First-principles data

Within r²SCAN, Co substituting for Fe (site 2 of 4) in TaNb3Fe8 (R3m) (1 in 32) is found to have a DOS within ~0.4 eV of E_F of 0.960 states/eV per atom, an electron spin polarization in an energy window around E_F of 28.87 %, a total spin magnetic moment of the cell of 69.8 μB and a highest spin magnetic moment among all atomic sites of 2.535 μB.